interstitial O at the Σ3 (111)[1-10] symmetric tilt grain boundary in CsCl-type NiAl, 1.76 solute atoms per nm²
functional: RPBE
remark: not checked against measurements
segregation energy from the same sort of site in bulk NiAl (negative if bound) (most stable site): -1.21 eV

amorphous indium zinc oxide with an atomic In:Zn ratio of 1:3, O atom (neighbours Zn at 1.88 Å (which has 3 O), Zn at 1.95 Å (4 O), Zn at 1.99 Å (4 O), Zn at 2.00 Å (4 O); 3.8 Å from the defect) at an O vacancy holding one H (charge -1; as H on metal; the missing O was bonded to 3 In and 1 Zn; nearest metals In at 1.7 Å, Zn at 2.0 Å, Zn at 2.2 Å, Zn at 2.7 Å and Zn at 3.0 Å)
functional: r2SCAN
remark: such values missed their lab check; a learned potential made the glass; it may ionize in a larger cell; metals trap two of the electrons, and in HSE06 such forms are almost never as stable as charge +1
quadrupole coupling C_Q of ¹⁷O: 3.41 MHz
field-gradient asymmetry η: 0.15